Calculated properties

gas-phase reaction NbCp(CO)4 → Nb(CO)4 + Cp | PBE0-D3(BJ) (remark: not checked against measurements) | reaction enthalpy at 298 K 455.4 kJ/mol | reaction entropy at 298 K and 1 bar 237 J/(mol K)